When TaRu(101)/Nb2O5(100) is calculated with r²SCAN+rVV10, the smallest cross-interface atomic separation is 1.99 Å and the interfacial dipole shift is -0.26 eV.
When HfN(100)/BaTiSi3O9(0001) is calculated with r²SCAN+rVV10, the smallest cross-interface atomic separation is 1.95 Å and the interfacial dipole shift is -2.29 eV.
We ran r²SCAN+rVV10 on Fm-3m YP(100) on I-42d CuInTe2(001) and found that its smallest cross-interface atomic separation is 2.49 Å and its interfacial dipole shift is -1.53 eV.
We ran r²SCAN+rVV10 on Bi2Ru2O7(111)/hexagonal Si3N4(0001) and found that its smallest cross-interface atomic separation is 1.65 Å and its interfacial dipole shift is -0.68 eV.
When Na(100)/KPrTe2(10-14) is calculated with r²SCAN+rVV10, the smallest cross-interface atomic separation is 3.05 Å and the interfacial dipole shift is -0.52 eV.
We ran r²SCAN+rVV10 on Nb(110)/monoclinic Ga2O3(100) and found that its smallest cross-interface atomic separation is 2.08 Å and its interfacial dipole shift is 0.56 eV.
We ran r²SCAN+rVV10 on P21/c MoO2(010) on F-43m CdTe(100) and found that its smallest cross-interface atomic separation is 2.22 Å and its interfacial dipole shift is 1.25 eV.
We ran r²SCAN+rVV10 on P4/mmm SrNb4O6(001) on Fm-3m CaS(100) and found that its smallest cross-interface atomic separation is 2.58 Å and its interfacial dipole shift is -0.23 eV.
When BaMoO3(111)/AlAsO4(0001) is calculated with r²SCAN+rVV10, the smallest cross-interface atomic separation is 2.15 Å and the interfacial dipole shift is -0.26 eV.
When VIr3(100)/RuS2(100) is calculated with r²SCAN+rVV10, the smallest cross-interface atomic separation is 2.32 Å and the interfacial dipole shift is 0.67 eV.
We ran r²SCAN+rVV10 on ScAl3(111)/HfO2(011) (Pbca) and found that its smallest cross-interface atomic separation is 1.87 Å and its interfacial dipole shift is 1.12 eV.
We ran r²SCAN+rVV10 on Cmcm LaRh(010) on Pnma GeS(100) and found that its smallest cross-interface atomic separation is 2.37 Å and its interfacial dipole shift is -1.49 eV.
When Ni2Si(100)/GeAsSe(001) is calculated with r²SCAN+rVV10, the smallest cross-interface atomic separation is 2.25 Å and the interfacial dipole shift is 0.02 eV.
When MgSe(100)/SrBi2Ta2O9(100) is calculated with r²SCAN+rVV10, the smallest cross-interface atomic separation is 2.00 Å and the interfacial dipole shift is -1.26 eV.
We ran r²SCAN+rVV10 on AlTi4N3(0001)/YScO3(100) and found that its smallest cross-interface atomic separation is 1.97 Å and its interfacial dipole shift is 2.43 eV.
When Nb3Te(111)/RbPrSe2(0001) is calculated with r²SCAN+rVV10, the smallest cross-interface atomic separation is 3.52 Å and the interfacial dipole shift is 1.63 eV.
We ran r²SCAN+rVV10 on LaPd3(111)/hexagonal Si3N4(10-10) and found that its smallest cross-interface atomic separation is 2.29 Å and its interfacial dipole shift is -1.70 eV.
When TiSi(210)/Ca2Sn(100) is calculated with r²SCAN+rVV10, the smallest cross-interface atomic separation is 2.76 Å and the interfacial dipole shift is 2.01 eV.
When AlGaAs2(001) [zincblende (100)]/ZnGeAs2(100), coincidence cell 3 is calculated with r²SCAN+rVV10, the min. cross-interface atomic distance is 2.40 Å.
When ScPt3(111)/hexagonal MoTe2(0001) is calculated with r²SCAN+rVV10, the smallest cross-interface atomic separation is 2.72 Å and the interfacial dipole shift is 0.64 eV.
When hexagonal NbN(10-10)/GdGaO3(100) is calculated with r²SCAN+rVV10, the smallest cross-interface atomic separation is 1.99 Å and the interfacial dipole shift is 0.72 eV.
We ran r²SCAN+rVV10 on P4/mmm FePt(100) on Fdd2 Ag2O3(110) and found that its smallest cross-interface atomic separation is 1.83 Å and its interfacial dipole shift is -2.66 eV.
We ran r²SCAN+rVV10 on CuBr(100)/SrBi2Ta2O9(100) and found that its smallest cross-interface atomic separation is 1.94 Å and its interfacial dipole shift is 0.41 eV.
We ran r²SCAN+rVV10 on WSi2(101)/BiS2(10-1) and found that its smallest cross-interface atomic separation is 2.18 Å and its interfacial dipole shift is 0.12 eV.
We ran r²SCAN+rVV10 on Pm-3m CoAl(110) on P-62m CaAgAs(10-10) and found that its smallest cross-interface atomic separation is 2.39 Å and its interfacial dipole shift is 1.36 eV.
When Pm-3m LuMg(111) on P42/mnm MgTa2O6(101) is calculated with r²SCAN+rVV10, the smallest cross-interface atomic separation is 2.01 Å and the interfacial dipole shift is -0.72 eV.
We ran r²SCAN+rVV10 on MoC(10-11)/RbNdSe2(0001) and found that its smallest cross-interface atomic separation is 3.52 Å and its interfacial dipole shift is 1.94 eV.
We ran r²SCAN+rVV10 on Ir(111)/SiO2(101) (P4_12_12) and found that its smallest cross-interface atomic separation is 2.09 Å and its interfacial dipole shift is -2.10 eV.
We ran r²SCAN+rVV10 on Cmcm CaTi2O4(001) on Fdd2 Au2O3(100) and found that its smallest cross-interface atomic separation is 2.18 Å and its interfacial dipole shift is -3.92 eV.
We ran r²SCAN+rVV10 on Ni3Si(100)/PtS(101) and found that its smallest cross-interface atomic separation is 2.10 Å and its interfacial dipole shift is -0.05 eV.
We ran r²SCAN+rVV10 on Mn3Ga(100)/cubic LaAlO3(100) and found that its smallest cross-interface atomic separation is 2.06 Å and its interfacial dipole shift is 1.45 eV.
We ran r²SCAN+rVV10 on Cu3Au(100)/ZnAs(100) and found that its smallest cross-interface atomic separation is 2.36 Å and its interfacial dipole shift is -0.42 eV.